Calculated properties

[DFT (PBEsol)] Cs2KTlF4 (space group Cm, no. 8): directionally averaged hole effective mass (harmonic mean) = 1.013 m₀, arithmetic mean of the Voigt and Reuss shear moduli = 6.66 GPa, Hill Young's modulus E_H = 17.82 GPa, largest normal-mode wavenumber at the simulation cell's Brillouin-zone center = 205.5 cm^-1, mixing energy relative to Cs3TlF4 and K3TlF4 in the R3m structure = 25.69 meV atom⁻¹, Poisson's ratio from the Hill-averaged bulk and shear moduli = 0.339
[DFT (PBEsol)] CaCd2C3N6 (space group C2/m, no. 12) (remark: doubtful: it relaxed to a cell whose proportions differ from the given one's by over 8%): directionally averaged hole effective mass (harmonic mean) = 1.349 m₀, arithmetic mean of the Voigt and Reuss shear moduli = 22.00 GPa, Hill Young's modulus E_H = 60.97 GPa, largest normal-mode wavenumber at the simulation cell's Brillouin-zone center = 2060 cm^-1, mixing energy relative to CdCN2 and CaCN2 in the R-3m structure = -0.689 meV atom⁻¹, Poisson's ratio from the Hill-averaged bulk and shear moduli = 0.386
[r2SCAN meta-GGA] RbCdInF6 (space group P312) (remark: doubtful: two programs disagree under PBEsol): directionally averaged hole effective mass (harmonic mean) = 7.138 m₀
[AM05] KNaZrCl6 (space group I-4, no. 82) (remark: doubtful): directionally averaged hole effective mass (harmonic mean) = 3.128 m₀
[LAK] CaCu2GeS4 (space group I222) (remark: doubtful): directionally averaged hole effective mass (harmonic mean) = 0.977 m₀
[r2SCAN meta-GGA] Li2YRhO4 (space group P2/m, no. 10) (remark: doubtful): directionally averaged hole effective mass (harmonic mean) = 2.474 m₀
[DFT (PBEsol)] Cd2Zn2SSe3 (space group Amm2, no. 38): directionally averaged hole effective mass (harmonic mean) = 0.202 m₀, arithmetic mean of the Voigt and Reuss shear moduli = 21.51 GPa, Hill Young's modulus E_H = 57.68 GPa, largest normal-mode wavenumber at the simulation cell's Brillouin-zone center = 275.5 cm^-1, Poisson's ratio from the Hill-averaged bulk and shear moduli = 0.341, longitudinal sound speed in the polycrystalline material = 4.082 km s⁻¹
[r2SCAN meta-GGA] MgZn2SeTeS (space group Cm) (remark: doubtful): directionally averaged hole effective mass (harmonic mean) = 0.385 m₀
[vdW-DF-cx] Na2AuBr (space group Fm-3m, no. 225): directionally averaged hole effective mass (harmonic mean) = 0.329 m₀
[r2SCAN meta-GGA] ZrPt2S5Se (space group Cm, no. 8): directionally averaged hole effective mass (harmonic mean) = 0.368 m₀
[DFT (PBEsol)] Cs2NaInBr3Cl3 (space group Fmm2) (remark: doubtful): directionally averaged hole effective mass (harmonic mean) = 1.154 m₀
[DFT (PBEsol)] BaP2B2O7 (space group R-3m, no. 166): directionally averaged hole effective mass (harmonic mean) = 2.056 m₀, arithmetic mean of the Voigt and Reuss shear moduli = 63.40 GPa, Hill Young's modulus E_H = 158.6 GPa, Poisson's ratio from the Hill-averaged bulk and shear moduli = 0.251, longitudinal sound speed in the polycrystalline material = 7.046 km s⁻¹
[r2SCAN meta-GGA] LiZrPtGa (space group F-43m, no. 216) (remark: doubtful): directionally averaged hole effective mass (harmonic mean) = 0.717 m₀
[LAK] Cd2SrBr6 (space group P-62m, no. 189) (remark: doubtful): directionally averaged hole effective mass (harmonic mean) = 1.608 m₀
[DFT (PBEsol)] Y2O2Te (space group P-3m1, no. 164): directionally averaged hole effective mass (harmonic mean) = 0.350 m₀, arithmetic mean of the Voigt and Reuss shear moduli = 61.46 GPa, Hill Young's modulus E_H = 154.6 GPa, elastic stiffness constant C11 = 175.7 GPa, elastic stiffness constant C12 = 71.64 GPa
[DFT (PBEsol)] CaAl2O4 (space group Cmcm, no. 63): directionally averaged hole effective mass (harmonic mean) = 1.092 m₀, arithmetic mean of the Voigt and Reuss shear moduli = 117.3 GPa, Hill Young's modulus E_H = 291.9 GPa, Poisson's ratio from the Hill-averaged bulk and shear moduli = 0.244, longitudinal sound speed in the polycrystalline material = 9.367 km s⁻¹
[DFT (PBEsol)] Cs2TeCl4I2 (space group I4/mmm): directionally averaged hole effective mass (harmonic mean) = 2.358 m₀, arithmetic mean of the Voigt and Reuss shear moduli = 5.01 GPa, Hill Young's modulus E_H = 13.06 GPa, elastic stiffness constant C11 = 19.12 GPa, elastic stiffness constant C12 = 7.29 GPa, elastic stiffness constant C13 = 9.06 GPa
[DFT-LDA] Zn3S2Te (space group Imm2, no. 44) (remark: doubtful): directionally averaged hole effective mass (harmonic mean) = 0.266 m₀
[TPSS] BaTa2S6 (space group P-31m, no. 162) (remark: doubtful): directionally averaged hole effective mass (harmonic mean) = 0.592 m₀
[r2SCAN meta-GGA] LuNbS4 (space group P2/c, no. 13): directionally averaged hole effective mass (harmonic mean) = 0.460 m₀
[DFT (PBEsol)] InAlGa3PAs4 (space group Cm, no. 8): directionally averaged hole effective mass (harmonic mean) = 0.112 m₀, largest normal-mode wavenumber at the simulation cell's Brillouin-zone center = 406.3 cm^-1, mixing energy relative to InAl4PAs4 and InGa4PAs4 in the Cm structure = -1.985 meV atom⁻¹
[TASK] SnGeSi4 (space group P3m1): directionally averaged hole effective mass (harmonic mean) = 0.172 m₀
[DFT (PBEsol)] SrCdF4 (space group I4_1/a, no. 88) (remark: doubtful): directionally averaged hole effective mass (harmonic mean) = 4.131 m₀
[rev-vdW-DF2] CsSrIrH6 (space group F-43m, no. 216) (remark: doubtful): directionally averaged hole effective mass (harmonic mean) = 8.479 m₀
[r²SCAN+D3(BJ)-ATM] Cd5HgTe6 (space group P31m, no. 157): directionally averaged hole effective mass (harmonic mean) = 0.208 m₀
[N12] MgCd2STe2 (space group P3m1, no. 156): directionally averaged hole effective mass (harmonic mean) = 0.243 m₀, arithmetic mean of the Voigt and Reuss shear moduli = 15.74 GPa, Hill Young's modulus E_H = 42.02 GPa, elastic stiffness constant C11 = 66.58 GPa, elastic stiffness constant C12 = 30.61 GPa
[optB88-vdW] Sr6Sb2AsBr3 (space group C2/m): directionally averaged hole effective mass (harmonic mean) = 0.492 m₀, mixing energy relative to Sr2SbBr and Sr2AsBr in the R-3m structure = 3.860 meV atom⁻¹
[DFT (PBEsol)] LiSr2O6I (space group R-3, no. 148) (remark: doubtful): directionally averaged hole effective mass (harmonic mean) = 1.923 m₀
[DFT (PBEsol)] Zn5S2Te3 (space group Imm2, no. 44): directionally averaged hole effective mass (harmonic mean) = 0.351 m₀, arithmetic mean of the Voigt and Reuss shear moduli = 27.40 GPa, Hill Young's modulus E_H = 71.02 GPa, Poisson's ratio from the Hill-averaged bulk and shear moduli = 0.296, longitudinal sound speed in the polycrystalline material = 4.214 km s⁻¹
[rVV10] SnSeS4 (space group P2/m, no. 10) (remark: doubtful): directionally averaged hole effective mass (harmonic mean) = 0.561 m₀
[r2SCAN meta-GGA] Cs2InScS4 (space group P-3m1, no. 164) (remark: doubtful): directionally averaged hole effective mass (harmonic mean) = 0.724 m₀
[r2SCAN meta-GGA] CdZn3Te2Se2 (space group Amm2, no. 38): directionally averaged hole effective mass (harmonic mean) = 0.264 m₀, largest normal-mode wavenumber at the simulation cell's Brillouin-zone center = 190.5 cm^-1